Calculated properties

Task: estimate the LAK result for Al on N's site in a stack of amorphous HfO2 and amorphous SiO2 between TiN(001) electrodes with 1.7 more O per nm² (2.3 Å from the electrode's outer plane at interface 1 (with the amorphous HfO2), at a site bonded to 5 Ti, 8.6×10¹³ per cm²) (remark: one site in one model; the defect moves or rebonds away from this site; includes another atom's leaving its site; includes a wider rearrangement of the stack; only its sign was checked against measurements).
Answer: shift of the electron barrier (positive if the effective work function rises) -0.26 eV

Task: estimate the ωB97M-V/SMD//B3LYP-D4 with no outer waters result for Au(C2H4O2)(OH)(H2O)2²⁺ (aq) (square planar, singlet, ligand bound by 1 carboxyl O, protonated at carboxyl O; ligand, in any protonation state: acetate).
Answer: Wiberg bond order from Au to the ligand's carboxyl O 0.44, Wiberg bond order from Au to hydroxide 0.58, lowest Wiberg bond order from Au to water 0.30 and highest Wiberg bond order from Au to water 0.36

Q: What does HISS give for the F_O defect in a-In-Ga-O (In/Ga = 1/5) (at an O site originally bonded to Ga at 1.87 Å, Ga at 1.89 Å, In at 2.13 Å, Fermi level at the conduction band minimum, against ½F2 and ½O2) (remark: a learned potential made the glass; not checked against measurements; one site in one model)?
A: The formation energy (charge +1) is 0.13 eV and the formation energy (charge -1) is 0.44 eV.

Q: What does RPBE give for a C monovacancy in B1 TaC (remark: not checked against measurements)?
A: The isotropic principal value of the elastic dipole (positive if it expands the crystal) is -2.6 eV.

Task: estimate the GGA-PBEsol result for wurtzite AlN with Lu on 8.33% of the cation sites ((0001) film at +2% biaxial strain, one quasi-random Al44Lu4N48 cell, uniform polarization reversal through the layered hexagonal structure) (remark: not checked against measurements).
Answer: switching barrier 224.1 meV per formula unit, energy of the reversed state relative to the start, with the dopants left in place 0.2 meV per formula unit and spontaneous polarization (half the charge switched along c) 116.4 μC/cm²

Q: What does HSE06 on r2SCAN+rVV10 geometries give for ZrO2:Si (polar orthorhombic, Pca2_1) with Si on 6.25% of cation sites and 3.12% of O sites vacant, the vacancies uncompensated (stress-free, one quasi-random Zr30Si2O62 cell, uniform polarization reversal with oxygen crossing the cation planes, through Pbcm)?
A: The calculated band gap (at the transition state) is 1.87 eV.

Q: What does ωB97M-V//r2SCAN+rVV10 give for the reaction O-H* + SiH3Cl → O-SiH3* + HCl on amorphous Al2O3 with 7.2 OH/nm² (1.11 nm² cell) (remark: not checked against measurements; one patch of a glass that a learned potential made; other bonds change too; the slab has a lower form)?
A: The reaction energy (from the separated reactants to the adsorbed products) is -0.69 eV, the reaction energy (from the separated reactants to the separated products) is -0.49 eV and the desorption energy of the gaseous product is 0.20 eV.

Q: What does transition-state theory on ωB97M(2)//PBE0-D3(BJ) with Lindemann falloff give for the gas-phase reaction Al(CH2CHCH2)Cl2 → Al(CH2CHCH)Cl + HCl (remark: the same calculation in ωB97M-V missed its lab check on main-group rates; the saddle lies below the separated products)?
A: The log10 of the rate constant in s⁻¹ (300 °C, in 100 Pa of N2) is -7.8.

Q: What does ωB97M-V//ωB97X-D3(BJ) give for the ionizing electron–CF3CF2CH3 collision in the gas phase that yields the C2F5 cation, a neutral CH3 fragment and 2 free electrons (parent molecule: 1,1,1,2,2-pentafluoropropane)?
A: The thermochemical threshold energy at 0 K is 13.42 eV.

Q: What does r2SCAN+rVV10 give for P42/nmc tetragonal HfO2, Al on 6.25% of cation sites, compensating O vacancies on 1.56% of O sites (clamped to the polar phase's (111) plane at +3% biaxial strain, in its own lowest orientation, one quasi-random Hf30Al2O63 cell) (remark: not checked against measurements; the tetragonal cell is distorted, and is tetragonal only on average)?
A: The shortest edge of the pseudocubic cell is 5.065 Å, the middle edge of the pseudocubic cell is 5.080 Å and the longest edge of the pseudocubic cell is 5.239 Å.

Q: What does r2SCAN+rVV10 with HSE06 band edges give for a Gd atom occupying a Ge lattice site in alpha-GeTe (space group No. 160) (remark: this method missed its lab check)?
A: The highest stable charge is 1 e and the lowest stable charge is 0.00 e.

Task: estimate the HSE06 on r2SCAN geometries result for an O atom (bonded to 3 In; 2.78 Å from the defect) at an O vacancy (charge 0; the missing O was bonded to 2 In and 1 Ga; nearest metals In at 1.7 Å, In at 1.9 Å, Ga at 2.3 Å, In at 3.3 Å and In at 3.7 Å) in amorphous indium gallium zinc oxide with an atomic ratio of In:Ga:Zn = 3:1:2 (remark: such values missed their lab check; a learned potential made the glass; it may ionize in a larger cell).
Answer: quadrupole coupling C_Q of ¹⁷O 5.05 MHz

Q: What does scalar-relativistic CCSD(T) give for a free pair of neutral sodium and copper atoms (lowest electronic state found, relative to the separate atoms) (remark: not checked against measurements)?
A: The interaction energy (1 Å apart) is 49.36 eV, the interaction energy (1.2 Å apart) is 18.37 eV, the interaction energy (1.3 Å apart) is 11.41 eV, the interaction energy (1.4 Å apart) is 7.089 eV, the interaction energy (1.5 Å apart) is 4.304 eV and the interaction energy (1.6 Å apart) is 2.445 eV.

Task: estimate the HSE06-D3(BJ)//r2SCAN+rVV10 with a ωB97M-V cluster correction result for the etch step (*Si)3SiF + H2O(g) → (*Si)3Si(OH) + HF(g) (H2O replacing F) on Si(111), with one F on each top Si atom (1.15 nm² cell) (remark: r2SCAN+rVV10 missed its lab check on barriers).
Answer: activation barrier (from the adsorbed state) 0.99 eV, transition-state energy (relative to the separated reactants) 0.78 eV, reverse barrier (from the adsorbed products) 0.70 eV and overall barrier (largest rise from any state to a later one, desorption included) 0.99 eV

Q: What does CCSD(T)//ωB97X-D3(BJ) give for the removal of CF3 from gaseous (CF3)2CO to leave CF3CO (parent molecule: hexafluoroacetone) (remark: not checked against measurements)?
A: The bond dissociation energy at 0 K is 3.53 eV.

Q: What does ωB97M-V//ωB97X-D3(BJ) give for the gas-phase dissociation Sn(tBu)(NMe2)⁻ → Sn(tBu)⁻ + NMe2 (remark: not checked against measurements)?
A: The dissociation energy at 0 K is 2.26 eV.

Task: estimate the PBEsol ΔSCF on r2SCAN geometries result for a defect pair of interstitial H and interstitial H in AlN (aluminum nitride) (charge 0, atom: N with 4 Al at 1.87 to 1.92 Å, 2.1 Å from the defect) (remark: such values missed their lab check).
Answer: core-level N 1s binding-energy shift (relative to the perfect crystal) -0.10 eV

Q: What does rev-vdW-DF2//r2SCAN+rVV10 give for S-adsorbed Mo(110) (θ = 3.6 S/nm², initially adsorbate-free surface) (0.84 nm² cell) (remark: r2SCAN+rVV10 missed its lab check on level shifts)?
A: The work function is 5.02 eV and the change in work function from the unmodified surface is 0.25 eV.

Task: estimate the rev-vdW-DF2 result for Si occupying a single Al vacancy 2.7 Å below the γ-TiAl(110) surface with Al termination (indices of the four-atom cell) (remark: this method missed its lab check on pure metals).
Answer: substitution energy (Si taken from solid Si, Al returned to solid Al) -0.33 eV and segregation energy (from the like site 5.5 Å deep, negative if this site is favored) 0.06 eV

Task: estimate the r2SCAN+rVV10 result for a surface Ga atom (bonded to 3 O, and to O of the adsorbate; 0.2 Å below the adsorbate-free surface's top heavy atom) beside reacted acetylacetone (enol) (split into C5H7O2 (on Ga) and H (on O)) on pristine (010) facet of β-phase Ga2O3 (coverage 0.73 per nm²) (remark: the surface is metastable, as it has a lower form; other products may be lower).
Answer: shortest bond length Ga-O 1.76 Å, longest bond length Ga-O 1.85 Å and bond length Ga-O (to the adsorbate) 1.93 Å

Task: estimate the rev-vdW-DF2 on r2SCAN+rVV10 geometries result for the reaction Hf-O + CH3OH → Hf-OCH3 + H-O of one molecule with one Hf-O bond in amorphous HfO2 (at one 2.4 Å bond picked for a low transition state, with the attacked Hf bonded to 6 O, and the leaving O to 4 Hf at angles of 88°, 122° and 132° to the bond) (remark: not checked against measurements; a learned potential made the glass; other bonds change too; the search is unsure in glasses with a metal).
Answer: energy of the molecule beside the bond before it reacts (relative to the free gas and the empty glass) 0.12 eV

Q: What does ωB97M-V//ωB97X-D3(BJ) give for the gas-phase dissociative electron attachment e⁻ + SiMe2(NC4H8) → SiMe(NC4H8) + CH3⁻ (ligand: pyrrolidino) (remark: not checked against measurements)?
A: The thermochemical threshold energy at 0 K is 1.89 eV.

Q: What does HSE06 (partly with r2SCAN force constants) + T-matrix and Boltzmann transport give for a Na atom occupying a B lattice site in c-BN (charge -2, no free-carrier scattering) (remark: the same calculation in r2SCAN missed its lab check on dopants that give free carriers; the defect's scattering is probably a little low)?
A: The threshold defect concentration (lowering the lattice thermal conductivity at 300 K by 10%) is 3.1e+18 cm⁻³ and the threshold defect concentration (lowering the lattice thermal conductivity at 300 K by 50%) is 5.8e+19 cm⁻³.

Q: What does HSE06 + one-dimensional multiphonon theory give for an Al atom occupying a Si lattice site in quartz (SiO2) (space group No. 154) (net spin 1 μB at charge 0 and 0 μB at charge -1) (remark: near or past the s-wave limit, so it only shows fast capture; depends on where the coupling is taken; such values missed their lab check badly, and real capture can be far faster)?
A: The direct multiphonon capture cross-section at 300 K (hole capture at charge -1) is 2.7e-13 cm², the direct multiphonon capture cross-section at 150 K (hole capture at charge -1) is 5e-13 cm², the direct multiphonon capture cross-section at 450 K (hole capture at charge -1) is 2.1e-13 cm², the direct multiphonon capture coefficient at 300 K (hole capture at charge -1) is 1.5e-06 cm³/s and the activation energy of the capture cross-section near 300 K (hole capture at charge -1) is -0.02 eV.